Computed values

| compound | symmetry | system | functional | remark | result |
|---|---|---|---|---|---|
| WSe2 | - | tungsten recoil atom, 2H stacking, CN = 6 (Se), 150-atom cell, 0 K, cell parameters from r2SCAN+rVV10, launched about 3° from a bond line but away from the bonded atom, 42° off the nearest bond, 47° to c, miss distance 1.4 Å from the Se atom 3.9 Å in front, one MD trajectory, 24.8 eV PKA | r2SCAN molecular dynamics | - | potential energy increase ΔU with respect to the ideal lattice after 96.32 fs 18.59 eV; potential energy increase ΔU with respect to the ideal lattice after 143.34 fs 16.74 eV; potential energy increase ΔU with respect to the ideal lattice after 210.89 fs 17.13 eV; potential energy increase ΔU with respect to the ideal lattice after 320.12 fs 16.85 eV; potential energy increase ΔU with respect to the ideal lattice after 473.75 fs 14.95 eV; potential energy increase ΔU with respect to the ideal lattice after 706.25 fs 14.20 eV |
| amorphous GeS2 | - | reaction Ge-S + H2S → Ge-SH + H-S of one molecule with one Ge-S bond, at one 2.14 Å bond picked for a low transition state, with the attacked Ge bonded to 3 S, and the leaving S to 2 Ge at an angle of 100° to the bond | transition-state theory on r2SCAN+rVV10 | not checked against measurements; a learned potential made the glass; the attacked bond doesn't fully break; no tunnelling or back reaction | log10 of the pre-exponential factor in s⁻¹ at 25 °C, including the zero-point contribution 13.9; log10 of the first-order rate constant in s⁻¹ at 400 °C for a molecule adjacent to the bond 6.6; common logarithm of the rate per bond in s⁻¹ at sorption equilibrium with 1 bar of gas at 400 °C 6.0; log10 of the pre-exponential factor in s⁻¹ at 400 °C, including the zero-point contribution 13.2; log10 of the first-order rate constant in s⁻¹ at 900 °C for a molecule adjacent to the bond 9.2; common logarithm of the rate per bond in s⁻¹ at sorption equilibrium with 1 bar of gas at 900 °C 5.6 |
| MFM capacitor at V = 0 (film: Pca21 ZrO2 (001), both electrodes: Cr (110)) | - | 8 cation layers thick, bcc Cr strained to match the film, single domain with abrupt interfaces, polarization relative to cubic fluorite | PBEsol with a finer k-mesh on r2SCAN+rVV10 geometries | the same calculation in r2SCAN+rVV10 missed its lab check; includes any change in the interface's bonding | ΔφBn on switching P from pointing toward the electrode to pointing away from it 0.15 eV |
| α-Al2O3 | R-3c | F on O's site next to La on Al's site, charge -1 | DFT (r2SCAN) | such values missed their lab check, which had only other elements | Al 2p XPS binding energy shift from the pristine host (initial-state approximation, one atom 2.0 Å away from the defect center) -0.14 eV; Al 2p XPS binding energy shift from the pristine host (initial-state approximation, one atom 2.3 Å away from the defect center) -0.36 eV; Al 2p XPS binding energy shift from the pristine host (initial-state approximation, one atom 2.5 Å away from the defect center) -1.18 eV; Al 2p XPS binding energy shift from the pristine host (initial-state approximation, one atom 2.9 Å away from the defect center) -0.01 eV |